Computed values

formula & space group & method & result \\
\hline
CuZrTiS$_{4}$ & No. 74 & r2SCAN meta-GGA & Cu 3d contribution to N(E$_{F}$) in states per eV per Cu atom 0.075; Zr 4d contribution to N(E$_{F}$) in states per eV per Zr atom 0.68; Ti 3d contribution to N(E$_{F}$) in states per eV per Ti atom 1.78; S 3p contribution to N(E$_{F}$) in states per eV per S atom 0.094 \\
Sc$_{4}$CuAuC$_{2}$ & No. 187 & r2SCAN meta-GGA & Sc 3d contribution to N(E$_{F}$) in states per eV per Sc atom 0.70; Cu 3d contribution to N(E$_{F}$) in states per eV per Cu atom 0.064; Au 5d contribution to N(E$_{F}$) in states per eV per Au atom 0.042; C 2p contribution to N(E$_{F}$) in states per eV per C atom 0.11 \\
CrSnSe3 & R-3 & r2SCAN meta-GGA & Cr 3d contribution to N(E$_{F}$) in states per eV per Cr atom 0.37; Sn 5s contribution to N(E$_{F}$) in states per eV per Sn atom 0.35; Sn 5p contribution to N(E$_{F}$) in states per eV per Sn atom 0.050; Se 4p contribution to N(E$_{F}$) in states per eV per Se atom 0.36 \\
ThCr$_{2}$Si$_{2}$ & No. 139 & r2SCAN meta-GGA & Th 6d contribution to N(E$_{F}$) in states per eV per Th atom 0.22; Th 5f contribution to N(E$_{F}$) in states per eV per Th atom 0.26; Cr 3d contribution to N(E$_{F}$) in states per eV per Cr atom 0.37; Si 3p contribution to N(E$_{F}$) in states per eV per Si atom 0.13 \\
CeSBr$_{3}$ & No. 12 & r2SCAN+U & Ce 5d contribution to N(E$_{F}$) in states per eV per Ce atom 0.021; Ce 4f contribution to N(E$_{F}$) in states per eV per Ce atom 3.44; S 3p contribution to N(E$_{F}$) in states per eV per S atom 0.31; Br 4p contribution to N(E$_{F}$) in states per eV per Br atom 0.13 \\
Ta$_{2}$Nb$_{2}$Mo$_{3}$ & No. 166 & r2SCAN meta-GGA & Ta 5d contribution to N(E$_{F}$) in states per eV per Ta atom 0.84; Nb 4d contribution to N(E$_{F}$) in states per eV per Nb atom 0.71; Mo 4d contribution to N(E$_{F}$) in states per eV per Mo atom 0.54 \\
Zr5InSb2 & I4/mcm & r2SCAN meta-GGA & Zr 4d contribution to N(E$_{F}$) in states per eV per Zr atom 0.76; In 5s contribution to N(E$_{F}$) in states per eV per In atom 0.006; In 5p contribution to N(E$_{F}$) in states per eV per In atom 0.14; Sb 5s contribution to N(E$_{F}$) in states per eV per Sb atom 0.009; Sb 5p contribution to N(E$_{F}$) in states per eV per Sb atom 0.073 \\
ScNi$_{4}$Ga & No. 216 & r2SCAN meta-GGA & Sc 3d contribution to N(E$_{F}$) in states per eV per Sc atom 0.32; Ni 3d contribution to N(E$_{F}$) in states per eV per Ni atom 0.77; Ga 4s contribution to N(E$_{F}$) in states per eV per Ga atom 0.053; Ga 4p contribution to N(E$_{F}$) in states per eV per Ga atom 0.45 \\